{"formula": "bare Co(0001) vs. a-SiO2 (4.1 OH/nm²)", "case": "initial uptake of HfCl4 after the inhibitor aniline (100 Pa; a layer with a one-molecule gap in each cell wherever it stays), P_prec = 10 Pa", "xc": "transition-state theory on r2SCAN+rVV10 (no better than guessing on published processes)", "remark": "this method missed its lab check on sticking probabilities; first steps on ideal surfaces, not a film's selectivity; one patch of a glass that a learned potential made; the slab has a lower form; this approach missed its lab check on selectivity; uptake on Co(0001) may be too high", "log10 of the uptake rate ratio of Co(0001) to SiO2 at 150 °C": 0.0, "log10 of the uptake rate ratio of Co(0001) to SiO2 at 250 °C": 0.0, "log10 of the uptake rate ratio of Co(0001) to SiO2 at 350 °C": 0.0}